Simulation summary

Calculations on interstitial Ta in monoclinic ZrO2 in P21/c (in the lowest form on its migration path) with r²SCAN (remark: a rival form or path lies close; the supercell may bias an open shell's anisotropy; not checked against measurements) yield a minimum eigenvalue of the elastic dipole tensor P(q = +2), electron chemical potential at the VBM (positive for a defect that expands the host) of 11.0 eV, an intermediate principal value of the elastic dipole tensor (positive = expansive) for charge state +2, Fermi level at the VBM of 21.4 eV and a most positive principal value of the elastic dipole tensor for charge state +2, Fermi level pinned at the VBM (positive for an expansive defect) of 24.1 eV.
Calculations on an O atom (neighbours In at 2.17 Å (which has 6 O), In at 2.19 Å (5 O), In at 2.25 Å (5 O), In at 2.41 Å (6 O); 1.79 Å from the defect) at an O vacancy (charge +2; the missing O was bonded to 4 In; nearest metals In at 2.1 Å, In at 2.2 Å, In at 2.3 Å, In at 2.3 Å and In at 3.4 Å) in amorphous indium zinc oxide with an atomic In:Zn ratio of 5:1 (1 eV line broadening, absolute energy scale set by the measured peak of ZnO) with LAK with a full core hole on r²SCAN geometries (remark: such values missed their lab check; a learned potential made the glass; includes a lasting rearrangement of the glass) yield an E_onset (O K-edge, σ = 0.25 Mb) of 531.28 eV, an intensity-weighted mean energy of the O K-edge absorption (528–548 eV) of 537.65 eV, an energy position of peak 1 of 2 in the O K-edge X-ray absorption near-edge structure of 533.0 eV and an E_peak (O K-edge XAS, 2nd of 2 peaks) of 537.2 eV.
Calculations on one H2 molecule on free-standing graphene with a four-atom hole (one C and its three neighbours) with RPBE-D3(0) on r²SCAN+rVV10 geometries (remark: r2SCAN+rVV10 missed its lab check on the few such cases measured; partly strain, at r2SCAN+rVV10's lattice constant) yield an energy of the penetration transition state with respect to the free gas of 1.22 eV and an energy barrier Eb for crossing the membrane from the physisorption well of 1.28 eV.
Calculations on Ir on Zn's site in zinc-blende ZnS in F-43m with DD-RSH-CAM yield a zero-phonon line for electron capture in charge state +1 of 2.92 eV, a relaxation energy for electron capture in charge state +1 of 0.43 eV, a mean phonon energy ħω for electron capture at q = +1 of 40 meV, a lower limit of the Huang-Rhys parameter for electron capture at q = +1 of 10.8, a classical electron capture barrier for charge state +1 of 3.58 eV and a peak emission energy Eem for electron capture at charge +1 (if radiative) of 2.49 eV.